First-principles data

α-cristobalite SiO2(101) with 4.9 single silanols per nm², reaction O-SiH2(NHtBu)* + NH3 → O-SiH2(NH2)* + tBuNH2 (co-reactant's ligand exchange; following O-H* + SiH2(NHtBu)2 → O-SiH2(NHtBu)* + tBuNH2; the grafted Si is bonded to one O of the surface), 1.63 nm² cell by transition-state theory on HSE06-D3(BJ)//r2SCAN+rVV10 (remark: r2SCAN+rVV10 missed its lab check on barriers; a higher saddle may lie on the way; a lower path may exist; the products lie above the transition state) -> log10 of the reaction rate per free site in s⁻¹ from the gas at 1 Torr and 100 °C -3.0, log10 of the reaction rate per free site in s⁻¹ from the gas at 1 Torr and 200 °C -2.2, log10 of the reaction rate per free site in s⁻¹ from the gas at 1 Torr and 300 °C -1.6, log10 of the reaction rate per free site in s⁻¹ from the gas at 1 Torr and 400 °C -1.2, log10 of the rate constant in s⁻¹ from the adsorbed state at 100 °C -0.7, log10 of the rate constant in s⁻¹ from the adsorbed state at 200 °C 1.9
H-terminated Si(001)-(2×1) under −1.5% in-plane strain, reaction Si3H8(g) + H* → SiH3* + Si2H6(g) (exchange with a surface group; the molecule's Si atom gives one of its own H atoms to the leaving group, and takes the surface's) at a surface Si atom, 2.29 nm² slab cell by transition-state theory on HSE06-D3(BJ)//r2SCAN+rVV10 (remark: not checked against measurements; a higher saddle may lie on the way) -> log10 of the reaction rate per free site in s⁻¹ from the gas at 1 Torr and 400 °C -9.1, log10 of the reaction rate per free site in s⁻¹ from the gas at 1 Torr and 600 °C -6.6, log10 of the reaction rate per free site in s⁻¹ from the gas at 1 Torr and 800 °C -5.0, log10 of the reaction rate per free site in s⁻¹ from the gas at 1 Torr and 1000 °C -3.9, log10 of the rate constant in s⁻¹ from the adsorbed state at 400 °C -1.6, log10 of the rate constant in s⁻¹ from the adsorbed state at 600 °C 1.7
Si<sub>0.5</sub>Ge<sub>0.5</sub> (001) 2x1, clean, fully strained to Si, in-plane strain −2.0%, reaction SiH3CH3(g) → SiH2CH3* + H* (dissociative adsorption) at the two atoms of one dimer (bare Si and bare Si), 2.36 nm² slab cell by transition-state theory on rev-vdW-DF2//r2SCAN+rVV10 (remark: r2SCAN+rVV10 missed its lab check on barriers; one random arrangement of the alloy) -> log10 of the reaction rate per free site in s⁻¹ from the gas at 1 Torr and 400 °C 1.6, log10 of the reaction rate per free site in s⁻¹ from the gas at 1 Torr and 600 °C 1.7, log10 of the reaction rate per free site in s⁻¹ from the gas at 1 Torr and 800 °C 1.7, log10 of the reaction rate per free site in s⁻¹ from the gas at 1 Torr and 1000 °C 1.8, log10 of the rate constant in s⁻¹ from the adsorbed state at 400 °C 9.2, log10 of the rate constant in s⁻¹ from the adsorbed state at 600 °C 9.9